DFT results

[r2SCAN+rVV10] ordered SiTe1.5S0.5 [Cm, no. 8] (remark: elastically unstable): elastic constant (C11) = 24.3 GPa, elastic constant (C12) = 6.5 GPa, elastic constant (C13) = 0.8 GPa, elastic constant (C22) = 77.2 GPa, elastic constant (C23) = -1.0 GPa, elastic constant (C33) = 19.7 GPa
[DFT (r2SCAN)] Ho2Ni2Pb [Cmmm]: volume = 20.3 Å³ per atom
[DFT (r2SCAN)] ordered IrSn0.5Ge0.5 [Pmmn, no. 59]: electrons per atom (filled shells, Ir 5d) = 8.2, band centre from the Fermi level (filled shells, Ir 5d) = -2.98 eV, electrons per atom (filled shells, Sn 5s) = 1.4, band centre from the Fermi level (filled shells, Sn 5s) = -7.99 eV, electrons per atom (filled shells, Sn 5p) = 2.5, band centre from the Fermi level (filled shells, Sn 5p) = -3.90 eV
[hybrid DFT (HSE06)] Ba4LaPd3O12 [C2/m, no. 12]: sizes of the largest moments within atomic spheres (O) = 0.15 μB, sizes of the largest moments within atomic spheres (Pd) = 0.12 μB
[DFT (r2SCAN)] V5Rh6Si [Immm, no. 71]: nearest neighbours (Rh–Si) = 2.47 Å, nearest neighbours (V–Rh) = 2.51 Å, nearest neighbours (V–V) = 2.60 Å
[r2SCAN+rVV10] C14H12InN5O8 [Aea2, no. 41]: field gradient Vzz (In) = -7.00 ×10²¹ V/m², field gradient's asymmetry (In) = 0.10, quadrupole coupling size (In) = 131 MHz, highest NQR line (In) = 21.7 MHz
[DFT (r2SCAN)] CaTi2Ir3 [P4/mmm, no. 123]: calculated band gap with spin-orbit coupling = 0.00 eV
[r2SCAN+rVV10] Na2LiCaCl5 [Cmc21, no. 36]: hole mass (along c) = 1.7 m_e, hole mass (along a) = 2.9 m_e, hole mass (along b) = 5.7 m_e